Computed values

[BEEF-vdW] Ba3Os2RuRh3P6 (space group F222) (remark: doubtful: it includes the strain energy of another functional's geometry): alloy formation enthalpy from the I-4m2 parent compounds BaRuRhP2 and BaOsRhP2 = -1.729 meV atom⁻¹